First-principles data

H₂S/Cl/Si₀.₅Ge₀.₅(100)-(2×1) with 1 ML Cl, i.e. one Cl per surface dimer atom, molecularly adsorbed at 0.82 per nm² / r2SCAN+rVV10 (remark: one random arrangement of the alloy) / shortest adsorbate-surface S(ads)···Cl(surf) contact (non-bonded) 3.70 Å / largest change in d(S–H) from the free to the adsorbed molecule 0.001 Å
SO2 adsorbed on Si(100)-(2×1), with one Cl on each dimer atom, coverage 0.85 per nm², intact / r2SCAN+rVV10 (remark: at best metastable, as a reacted form is lower in r2SCAN+rVV10) / shortest adsorbate-surface S(ads)···Cl(surf) contact (non-bonded) 3.56 Å / largest change in d(S–O) from the free to the adsorbed molecule 0.001 Å